Computed values

Formula  Case  Method  Remark  ΔH_298 with respect to the isolated reactants [kJ mol⁻¹]
reactant complex for HfCl4 + Si(OH)(CH3)(OSiH3)2 → Hf(OSi(CH3)(OSiH3)2)Cl3 + HCl in the gas phase  singlet; second reactant: a molecular model of a silanol beside a methyl; surface modeled: a low-k organosilicate  ωB97M-V//ωB97X-D3(BJ)  not checked against measurements  -95.7
the reactant complex of the gas-phase abstraction Ru(chd)(CO)3 + Cl → Ru(cyclo[CH2CHCHCHCHCH])(CO)3 + HCl  doublet; chd: 1,3-cyclohexadiene  r²SCAN-D4//ωB97X-D3(BJ)  not checked against measurements  -153.3
the reactant complex of the gas-phase reaction NH3 + Si(O)(OSiH3)2 → Si(OH)(NH2)(OSiH3)2  singlet; second reactant: a molecular model of a silanone, which is an Si=O; surface modeled: silica  r²SCAN-D4//ωB97X-D3(BJ)  not checked against measurements  -138.1
pre-reaction complex of the gas-phase protolysis Al(CH3)2Cl + (CH3)2NNH2 → Al(CH3N(CH3)NH)(CH3)2 + HCl  spin singlet  r²SCAN-D4//ωB97X-D3(BJ)  not checked against measurements  -131.8
product complex of the gas-phase abstraction Pt(CH3)2(cod) + OH → Pt(cyclo[CH2CH2CHCHCH2CHCHCH])(CH3)2 + H2O  doublet; cod: 1,5-cyclooctadiene  r²SCAN-D4//ωB97X-D3(BJ)  not checked against measurements  -150.9
exit-channel complex of the gas-phase Ir(CH2CHCH2)(CO)3 + SiH4 → Ir(SiH3)(CO)3 + CH3CHCH2 silylation  spin singlet  ωB97M-V//ωB97X-D3(BJ)  not checked against measurements  -107.1
precursor complex for gas-phase conversion of HCl and SiH(NH2)3 into H2 and SiCl(NH2)3  singlet; second reactant: a molecular model of a hydride on nitride; surface modeled: silicon nitride  ωB97M-V//ωB97X-D3(BJ)  not checked against measurements  -29.7
product-side complex on the gas-phase ligand-exchange pathway from TaF5 + AlH3 to TaHF4 + AlH2F  spin singlet  ωB97M-V//ωB97X-D3(BJ)  not checked against measurements  -144.9
intermediate in the gas-phase ligand-exchange reaction IrF6 + Al(C2H5)3 → Ir(C2H5)F5 + Al(C2H5)2F  quartet, whose only reacting bonds are the old Ir-F and the new Al-F  ωB97M-V//ωB97X-D3(BJ)  not checked against measurements; strong spin-orbit coupling is left out  -360.1
complex between the products IrI(CO)3 and CH3CHCH2 of the gas-phase Ir(CH2CHCH2)(CO)3 + HI protolysis  spin singlet  PW6B95-D3(BJ)//ωB97X-D3(BJ)  not checked against measurements  -125.0
pre-reaction complex for the gas-phase abstraction reaction AlF3 + CH3 → AlF2 + CH3F  S = 1/2  r²SCAN-D4//ωB97X-D3(BJ)  not checked against measurements  -51.3
initial complex formed between MoBr4 and SiH4 in the gas phase before the oxidative-addition step that yields MoH(SiH3)Br4  spin triplet  r²SCAN-D4//ωB97X-D3(BJ)  not checked against measurements  -1.3
intermediate of the gas-phase reaction Hf(CH3O)3Cp + Si(NH2)4 → Hf(CH3O)2(NH2)Cp + Si(NH2)3(OCH3)  singlet, with both the old and the new bonds; second reactant: a molecular model of an amino group; surface modeled: silicon nitride  PW6B95-D3(BJ)//ωB97X-D3(BJ)  not checked against measurements  -65.2
intermediate in the gas-phase ligand-exchange reaction RhCl(PF3)2 + BH3 → RhH(PF3)2 + BH2Cl  singlet state, old and new bonds both present  PBE0-D3(BJ)//ωB97X-D3(BJ)  not checked against measurements  -183.7
product-side complex on the gas-phase ligand-exchange pathway from Ta(CH3)3Cl2 + Al(CH3)3 to Ta(CH3)4Cl + Al(CH3)2Cl  spin singlet  ωB97M-V//ωB97X-D3(BJ)  not checked against measurements  -68.3
complex between the products Rh(HCOO)(CO)2 and CH3CHCH2 of the gas-phase Rh(CH2CHCH2)(CO)2 + HCOOH protolysis  spin singlet  r²SCAN-D4//ωB97X-D3(BJ)  not checked against measurements  -57.7